Computed values

Crystal, Theory, Remark, Result
melt-quenched amorphous (SiO₂)₀.₇₄(GeO₂)₀.₂₁₉(Al₂O₃)₀.₀₄₂, r²SCAN, a learned potential made the glass, total dielectric constant (electronic + ionic) 4.18
melt-quenched amorphous Ge₃₁Sb₃₇Se₃₂ (at.%), r2SCAN with HSE06's shift, "a learned potential made the glass; this method failed a lab check: Tauc gap, between like materials", calculated optical band gap Eg from the Tauc plot 0.384 eV
melt-quenched amorphous (Al₂O₃)₀.₄₁₁(B₂O₃)₀.₂₃₄(Li₂O)₀.₂₂₄(SiO₂)₀.₁₃₁, r2SCAN+rVV10, a learned potential made the glass, density ρ 2.548 g/cm³; Young's modulus E 91.4 GPa; cation coordination number (mean) 3.97; average bond length 1.749 Å; energy of formation from the elements -2.89 eV/atom
melt-quenched amorphous (In₂O₃)₀.₃₇₉(HfO₂)₀.₄(SnO₂)₀.₂₂₁, r2SCAN with HSE06's shift, a learned potential made the glass, refractive index at a wavelength of 633 nm 2.070
melt-quenched amorphous Si₀.₈₅Sr₀.₁₅O₀.₇₀₅N₀.₇₆₃, r²SCAN, a learned potential made the glass, total dielectric constant (electronic + ionic) 8.19
melt-quenched amorphous (SnO₂)₀.₈₄(In₂O₃)₀.₀₆₁(Ga₂O₃)₀.₀₄₄(ZnO)₀.₀₅₅, r2SCAN with HSE06's shift, a learned potential made the glass, refractive index at a wavelength of 633 nm 2.063
melt-quenched amorphous (ZnO)₀.₅₀₃(SnO₂)₀.₂₅₁(In₂O₃)₀.₀₉₃(WO₃)₀.₁₅₃, r2SCAN+rVV10, a learned potential made the glass, density ρ 6.438 g/cm³; Young's modulus E 94.4 GPa; cation coordination number (mean) 5.12; average bond length 2.027 Å; energy of formation from the elements -1.81 eV/atom
melt-quenched amorphous (ZrO₂)₀.₅₉(BaO)₀.₂₈(GeO₂)₀.₁₃, r²SCAN, a learned potential made the glass, total dielectric constant (electronic + ionic) 17.5
amorphous Ge20Se59Te21, r2SCAN with HSE06's shift, "a learned potential made the glass; this method failed a lab check: Tauc gap, between like materials", calculated optical band gap Eg from the Tauc plot 1.26 eV
melt-quenched amorphous (La₂O₃)₀.₅₃₈(HfO₂)₀.₄₆₂, r2SCAN with HSE06's shift, a learned potential made the glass, calculated optical band gap Eg from the Tauc plot 5.22 eV; refractive index at a wavelength of 633 nm 2.068
a-Co₇₁Mo₆B₅P₁₈ (at.%), r²SCAN, a learned potential made the glass, density ρ 8.164 g/cm³; mean number of nearest neighbours 11.8; average bond length 2.474 Å; energy of formation from the elements -0.0752 eV/atom
amorphous Sb49Ge19S32, r2SCAN with HSE06's shift, "a learned potential made the glass; this method failed a lab check: Tauc gap, between like materials", calculated optical band gap Eg from the Tauc plot 0.370 eV
melt-quenched amorphous Ge₁₉Te₅₄Se₂₇ (at.%), r2SCAN with HSE06's shift, "a learned potential made the glass; this method failed a lab check: Tauc gap, between like materials", calculated optical band gap Eg from the Tauc plot 0.935 eV
melt-quenched amorphous Si₂₆As₁₄Te₄₈S₁₂ (at.%), r2SCAN with HSE06's shift, a learned potential made the glass, refractive index at a wavelength of 1550 nm 2.853
melt-quenched amorphous (GeO₂)₀.₅₉(ZrO₂)₀.₃₄(BaO)₀.₀₇, r²SCAN, a learned potential made the glass, total dielectric constant (electronic + ionic) 11.0
melt-quenched amorphous C₅₈Si₂₂H₂₀ (1.798 g/cm3), r2SCAN+rVV10, a learned potential made the glass, Young's modulus E 101 GPa; mean number of nearest neighbours 3.41; average bond length 1.739 Å; energy of formation from the elements 0.321 eV/atom; p -1.1 GPa
melt-quenched amorphous Ge₂₀P₁₄Te₅₉S₇ (at.%), r²SCAN, a learned potential made the glass, total dielectric constant (electronic + ionic) 23.9
melt-quenched amorphous (Nb₂O₅)₀.₃₄₂(TiO₂)₀.₃₆₂(ZrO₂)₀.₂₉₅, r2SCAN with HSE06's shift, a learned potential made the glass, calculated optical band gap Eg from the Tauc plot 4.12 eV; refractive index at a wavelength of 633 nm 2.245
melt-quenched amorphous Hf₀.₉₁Si₀.₀₉O₁.₄₀₅N₀.₃₉₆, r2SCAN with HSE06's shift, a learned potential made the glass, calculated optical band gap Eg from the Tauc plot 4.00 eV; refractive index at a wavelength of 633 nm 2.197
amorphous Ti77Ta12Ge11 oxide, r2SCAN+rVV10, a learned potential made the glass, density ρ 4.600 g/cm³; Young's modulus E 112 GPa; cation coordination number (mean) 5.52; average bond length 1.927 Å; energy of formation from the elements -3.09 eV/atom
melt-quenched amorphous Hf₀.₆₇Si₀.₂₃La₀.₁O₁.₄₄₂N₀.₃₃₈, r2SCAN+rVV10, a learned potential made the glass, density ρ 7.736 g/cm³; Young's modulus E 123 GPa; cation coordination number (mean) 5.73; average bond length 2.100 Å; energy of formation from the elements -3.15 eV/atom
melt-quenched amorphous (ZrO₂)₀.₆₉₈(TiO₂)₀.₂₆(Ta₂O₅)₀.₀₄₂, r2SCAN+rVV10, a learned potential made the glass, density ρ 5.468 g/cm³; Young's modulus E 134 GPa; cation coordination number (mean) 6.34; average bond length 2.084 Å; energy of formation from the elements -3.52 eV/atom
a-Fe₇₆B₁₇C₇ (at.%), r²SCAN, a learned potential made the glass, density ρ 7.310 g/cm³; mean number of nearest neighbours 12.0; average bond length 2.453 Å; energy of formation from the elements 0.0690 eV/atom
melt-quenched amorphous (Ta₂O₅)₀.₂₄₂(ZrO₂)₀.₄₇₂(HfO₂)₀.₂₈₆, r²SCAN, a learned potential made the glass, total dielectric constant (electronic + ionic) 21.2
melt-quenched amorphous (Al₂O₃)₀.₅₉(Ta₂O₅)₀.₃₄(La₂O₃)₀.₀₇, r²SCAN, a learned potential made the glass, total dielectric constant (electronic + ionic) 11.4
melt-quenched amorphous (La₂O₃)₀.₇₂(Y₂O₃)₀.₂₈, r2SCAN with HSE06's shift, a learned potential made the glass, calculated optical band gap Eg from the Tauc plot 4.94 eV; refractive index at a wavelength of 633 nm 2.051
amorphous Hf75Zr19Si6 oxynitride with 46% N, r²SCAN, a learned potential made the glass, total dielectric constant (electronic + ionic) 24.2
melt-quenched amorphous (In₂O₃)₀.₃₉₆(SnO₂)₀.₅₀₇(Ga₂O₃)₀.₀₉₇, r²SCAN, a learned potential made the glass, total dielectric constant (electronic + ionic) 15.3
melt-quenched amorphous Sb₅₇Se₄₃ (at.%), r2SCAN with HSE06's shift, a learned potential made the glass, refractive index at a wavelength of 1550 nm 4.447
amorphous Ti52Si48 oxide, r2SCAN with HSE06's shift, a learned potential made the glass, calculated optical band gap Eg from the Tauc plot 4.41 eV; refractive index at a wavelength of 633 nm 1.876
melt-quenched amorphous (SiO₂)₀.₈₅₁(Y₂O₃)₀.₁₄₉, r2SCAN with HSE06's shift, a learned potential made the glass, calculated optical band gap Eg from the Tauc plot 6.59 eV; refractive index at a wavelength of 633 nm 1.602
amorphous Al70Mg24Y6 oxide, r2SCAN with HSE06's shift, a learned potential made the glass, calculated optical band gap Eg from the Tauc plot 5.43 eV; refractive index at a wavelength of 633 nm 1.694